According to r2SCAN+rVV10, BiP₂S₂Sb in P1 (remark: doubtful: the cell and its end members may not have kept one structure) has an excess enthalpy over a mechanical mixture of P1 SbPS and P1 BiPS of -0.222 meV atom⁻¹.
At the r2SCAN+rVV10 level, BiP₄S₄Sb₃ in P1 (remark: doubtful: the reference from which the result counts may be unsound) shows an excess enthalpy over a mechanical mixture of P1 SbPS and P1 BiPS of 0.300 meV atom⁻¹.